First-principles data

With r2SCAN+rVV10, we obtain for the etch step *HfCl3 + *O + HF(g) + HF(g) → *HfCl3-F + *O-H + HF(g) (HF splitting its H-F bond over HfCl3 and O, with a second HF as the proton's relay) on chlorinated monoclinic HfO2(-111) at 2.3 terminal plus 6.9 bridging Cl per nm² (surface area of 1.31 nm² per cell) (remark: includes the strain of a crowded layer) a Bader charge of the reacting O at the TS of -1.36 e and a Bader charge of the reacting Hf at the TS of 2.68 e. With r2SCAN+rVV10, we obtain for the reaction Ru(tmm)(CO)3 → Ru(tmm)(CO)2* + CO (Ru(tmm)(CO)3 = tricarbonyl(trimethylenemethane)ruthenium) at a full inhibitor layer of tris(dimethylamino)(methyl)silane (bound by SiMe(NMe2)3 + H* → SiC5H15N2* + C2H7N; 1.4 per nm²), less one molecule per cell, on a-SiO2 with an OH site density of 4.1 sites/nm² (A = 1.45 nm² per cell) (remark: an unconfirmed saddle; one patch of a glass that a learned potential made; the slab has a lower form) a net Bader charge of the reacting O atom at the TS of -1.48 e, a net Bader charge of the reacting Ru atom at the TS of 0.84 e and a net Bader charge of the reacting C atom at the TS of 1.19 e. With r2SCAN+rVV10, we obtain for the reaction OH* + imidazole → N2C3H3* + H2O on amorphous Al2O3 with 7.2 OH per nm² (1.11 nm² cell) (remark: one patch of a glass that a learned potential made; other bonds change too; the slab has a lower form) a net Bader charge of the reacting O atom at the TS of -1.30 e, a net Bader charge of the reacting N atom at the TS of -1.40 e and a net Bader charge of the reacting H atom at the TS of 0.60 e.